Calculated properties

GaB7N8 (No. 44), at 1 GPa | DFT (LDA) | harmonic mean of the directional hole effective masses 0.809 m0
TiSiC2 (No. 156) | WC (remark: doubtful) | harmonic mean of the directional hole effective masses 1.831 m0
monoclinic InGaO3 | DFT-PBE (remark: doubtful) | harmonic mean of the directional hole effective masses 2.432 m0
Sn4Pb2SSe5 (No. 8) | GLLB-SC | harmonic mean of the directional hole effective masses 0.143 m0
LaYTaNbO8 (P2), -0.75% biaxial strain in the (001) plane | DFT-PBEsol | harmonic mean of the directional hole effective masses 1.892 m0 | strain energy 1.304 meV atom⁻¹ | direction-averaged in-plane stress σ_ip (positive for tension) -1.905 GPa
CsSb2Se4 (No. 2), +1% biaxial strain in the (001) plane | PBE+D3(BJ) | harmonic mean of the directional hole effective masses 0.636 m0 | strain energy 0.830 meV atom⁻¹ | direction-averaged in-plane stress σ_ip (positive for tension) 0.419 GPa
alpha-Ga4GeO8, -2% biaxial strain in the (010) plane | DFT-PBEsol | harmonic mean of the directional hole effective masses 3.266 m0 | strain energy 8.467 meV atom⁻¹ | direction-averaged in-plane stress σ_ip (positive for tension) -6.001 GPa
PbTi2SiO8 (P3m1) | DFT (LDA) (remark: doubtful) | harmonic mean of the directional hole effective masses 1.927 m0
AlTlPAs (No. 9) | DFT-PBEsol | harmonic mean of the directional hole effective masses 0.087 m0
cubic perovskite TaKO3 | DFT-PBEsol (remark: doubtful) | harmonic mean of the directional hole effective masses 1.432 m0
T2-Al2MgC2, +1.2% biaxial strain in the (0001) plane | GLLB-SC | harmonic mean of the directional hole effective masses 0.666 m0
Al2GaInS5O (No. 1), +1.5% biaxial strain in the (001) plane | DFT-PBEsol (remark: doubtful) | harmonic mean of the directional hole effective masses 1.025 m0
VLuS4 (No. 141), -3% uniaxial strain along [110] | DFT-PBEsol | harmonic mean of the directional hole effective masses 1.101 m0 | strain energy 1.548 meV atom⁻¹ | uniaxial stress (+ tensile, − compressive) -0.715 GPa
phenacite-type Ge3N4, +2.25% uniaxial strain along [1-100] | DFT (LDA) (remark: doubtful) | harmonic mean of the directional hole effective masses 4.553 m0
HfZrSe4, sheet | rVV10 | harmonic mean of the directional hole effective masses 0.160 m0
MgZn2S3 (Imm2) | DFT-PBE | harmonic mean of the directional hole effective masses 0.452 m0